formula  symmetry  system  method  remark  specific surface energy [J/m²]
ZnInGeAs3  Cm  (100) surface  r²SCAN  -  0.68
CaGa2O4  #33  (110) surface  r²SCAN  may be polar  1.32
ZnIn2SnO6  Ibca  (111) surface  r2SCAN+rVV10  -  1.17
Y4As3  #166  (0001) surface  r2SCAN+rVV10  -  1.07
ordered Ba2GeTe2.5Se1.5  #1  (10-1) surface  r2SCAN+rVV10  -  0.37
Ti2Ga2Al  #83  (310) surface  r²SCAN  -  1.68
TiOF  #14  (100) surface  GGA-PBEsol  -  0.54
Sc5Sn3  #193  (10-12) surface  r²SCAN  -  1.18
Pt2Cd  #227  (210) surface  r2SCAN+rVV10  -  1.53
Cu14ZnIn  #123  (110) surface  r²SCAN  -  1.52
TlBa16Cu31O32  #12  (201) surface  r²SCAN  -  0.68
D019 WIr3  -  (10-10) surface  GGA-PBEsol  -  3.26